Calculated properties

Within r2SCAN+rVV10, BaAl2Te4 (P4/nbm) is found to have a density-of-states mass of the electrons of 0.32 mₑ, an electron mass in the lightest direction of 0.30 mₑ, an electron mass in the heaviest direction of 0.34 mₑ, an electrons' distance to the next band at their edge of 1.17 eV, a density-of-states mass of the holes of 1.77 mₑ and a hole mass in the lightest direction of 0.72 mₑ. BaMg (Pm-3m) was studied in isotropic Eliashberg theory in PBEsol, where its superconducting temperature by isotropic Eliashberg theory equals 0.0 K.